DFT results

| crystal | symmetry | functional | result |
|---|---|---|---|
| tetragonal GaAgI₄ | I4̄ | r2SCAN+rVV10 | mean electron mass 1.20 electron masses |
| ScPd2Au | P4/mmm | r2SCAN | quadrupole coupling size (Pd) 130 MHz; highest NQR line (Pd) 39.0 MHz |
| MgGa | P4/mmm | r2SCAN | plasma frequency 9.65 eV; rms Fermi velocity 14.5 ×10⁵ m/s; resistivity times mean free path 7.98 ×10⁻¹⁶ Ω m²; lowest plasma frequency 9.21 eV; highest plasma frequency 9.86 eV; resistivity times mean free path along best axis 7.80 ×10⁻¹⁶ Ω m² |
| monoclinic PtCu₂Y₂Sr₂BaO₁₀ | Cm | r2SCAN | mean electron mass 12.00 electron masses |
| rhombohedral ScTlCs₂Br₆ | R3̄ | r2SCAN+rVV10 | electron density of states mass 4.9 m_e; effective density of conduction states at 300 K 2.7e+20 per cm³; distance to the next conduction band 0.02 eV; hole mass 1.5 m_e; hole density of states mass 2.7 m_e; effective density of valence states at 300 K 1.1e+20 per cm³ |
| tetragonal Zn₂AuPd₉ | P4/mmm | r2SCAN | energy of formation -0.2 eV per atom |
| monoclinic Bi₂PtPd₄ | C2/m | r2SCAN | absorption of a small sphere in water (400 to 700 nm) 18 μm²/μm³; absorption of a small sphere in water (700 to 1350 nm) 4.8 μm²/μm³ |
| SrHfS3 | C2/m | r2SCAN with spin–orbit coupling | valence spin splitting 0.00 meV; valence spin splitting coefficient α 0.00 eV Å; conduction spin splitting 0.00 meV; conduction spin splitting coefficient α 0.00 eV Å |
| monoclinic OsLiO₂F₂ | P2₁/c | r2SCAN | electron mass (along c) 1.4 m_e; electron mass (along b) 6.5 m_e |
| triclinic C₁₄H₁₈N₄O₂ | P1̄ | r2SCAN+rVV10 shifted to the HSE06 gap | refractive index at long wavelengths 1.75; electronic permittivity 3.07; refractive index at 589 nm 1.81; birefringence at long wavelengths 0.364; birefringence at 589 nm 0.449; Abbe number 15 |
| hexagonal Ga₃Y₁₀Sb₃ | P6̄2m | r2SCAN | net moment 0.1 μB per atom |
| cubic SnRhFe₂ | F4̄3m | r2SCAN with spin–orbit coupling | spin magnetisation 1.16 T |